Computed values

polar orthorhombic (Pca21) HfO2 with Al on 12.5% of the cation sites and W on 6.25% of the cation sites, fully relaxed (zero stress), one Hf26Al4W2O64 SQS realization, single ferroelectric domain, Voigt axes 1 ∥ long lattice vector and 3 ∥ P counted from fluorite
functional: r²SCAN+rVV10
remark: not checked against measurements
elastic modulus C11: 235 GPa
elastic modulus C22: 355 GPa
elastic modulus C33: 374 GPa
elastic modulus C23: 115 GPa
elastic modulus C13: 55 GPa
elastic modulus C12: 86 GPa

In-substituted wurtzite ZnO (cation-site fraction 8.33%) with compensating cation vacancies (cation-site fraction 4.17%), stress-free, Zn42In4O48 SQS supercell, one configuration, monodomain
functional: r2SCAN
remark: not checked against measurements
elastic modulus C11: 182 GPa
elastic modulus C12: 113 GPa
elastic modulus C13: 92 GPa
elastic modulus C33: 146 GPa
elastic modulus C44: 36 GPa